Simulation summary

r2SCAN+rVV10 predicts that C₁₇H₁₁FN₄O₃S₂ (P1̄) has a computed direct band gap of 1.95 eV.
DFT (r2SCAN) gives YCuSnS₃ (P2₁/m) a computed direct band gap of 1.76 eV and a computed energy gap including spin-orbit interaction of 1.50 eV.
hybrid DFT (HSE06) gives Tl₂SeBr₆ (I4/m) a computed direct band gap of 2.62 eV, a computed energy gap including spin-orbit interaction of 2.26 eV and a computed lowest direct energy gap with spin–orbit effects of 2.52 eV.
hybrid DFT (HSE06) predicts that C16H14Br2CuN2O4 (C2/c) has a computed direct band gap of 2.59 eV.
hybrid DFT (HSE06) gives Tl3Nd2DyS6 (C2/m) (remark: 4f levels left out) a computed direct band gap of 2.67 eV, a computed energy gap including spin-orbit interaction of 2.17 eV and a computed lowest direct energy gap with spin–orbit effects of 2.50 eV.
hybrid DFT (HSE06) predicts that K₂LiAlP₂ (Ibam) has a computed direct band gap of 2.98 eV and a computed energy gap including spin-orbit interaction of 2.64 eV.
hybrid DFT (HSE06) predicts that RbLiBe₂Br₆ (R3̄) has a computed direct band gap of 6.05 eV and a computed energy gap including spin-orbit interaction of 5.94 eV.
hybrid DFT (HSE06) predicts that Ba₂InAsTe₅ (Cmc2₁) has a computed direct band gap of 1.58 eV, a computed energy gap including spin-orbit interaction of 1.18 eV and a computed lowest direct energy gap with spin–orbit effects of 1.28 eV.
DFT (r2SCAN) gives Np₃Se₅ (Pnma) a computed direct band gap of 0.39 eV and a computed energy gap including spin-orbit interaction of 0.24 eV.
hybrid DFT (HSE06) gives barium nitridoborate (P2₁2₁2₁) a computed direct band gap of 3.75 eV and a computed energy gap including spin-orbit interaction of 3.56 eV.
hybrid DFT (HSE06) predicts that CsCeMo₂O₈ (P3̄m1) has a computed direct band gap of 2.98 eV.
hybrid DFT (HSE06) gives HgIr2O6 (C2/m) a computed direct band gap of 0.97 eV.
r2SCAN+rVV10 gives C8H13NO7 (P-1) a computed direct band gap of 3.14 eV.
hybrid DFT (HSE06) gives Cs2RbGe2Cl7 (C2/m) a computed direct band gap of 2.59 eV and a computed energy gap including spin-orbit interaction of 2.52 eV.
hybrid DFT (HSE06) predicts that CsFe₂SnBr₈ (P1) has a computed direct band gap of 1.93 eV and a computed energy gap including spin-orbit interaction of 1.86 eV.
hybrid DFT (HSE06) predicts that Sr₂CrN₃ (P1̄) has a computed direct band gap of 2.01 eV and a computed energy gap including spin-orbit interaction of 1.95 eV.
hybrid DFT (HSE06) predicts that TlCdFe₂Cl₈ (P1) has a computed direct band gap of 2.59 eV and a computed energy gap including spin-orbit interaction of 1.49 eV.
hybrid DFT (HSE06) predicts that CdSnBrCl3 (Cmcm) has a computed direct band gap of 3.30 eV, a computed energy gap including spin-orbit interaction of 3.20 eV and a computed lowest direct energy gap with spin–orbit effects of 3.23 eV.
r2SCAN+rVV10 predicts that Zn₂Br₃Cl (Pmm2) has a computed direct band gap of 3.52 eV.
hybrid DFT (HSE06) predicts that PdPtF6 (R-3) has a computed direct band gap of 3.53 eV.
hybrid DFT (HSE06) predicts that Mg₂Ti₇O₁₅ (P2₁/m) has a computed direct band gap of 0.19 eV.
hybrid DFT (HSE06) predicts that LiPbSeI (R3m) has a computed direct band gap of 2.44 eV, a computed energy gap including spin-orbit interaction of 1.76 eV and a computed lowest direct energy gap with spin–orbit effects of 1.76 eV.
hybrid DFT (HSE06) gives Pm₄SmN₅ (I4) (remark: 4f levels left out) a computed direct band gap of 0.81 eV.
hybrid DFT (HSE06) gives C₄H₁₂AlLi (P2₁/c) a computed direct band gap of 5.85 eV and a computed energy gap including spin-orbit interaction of 5.85 eV.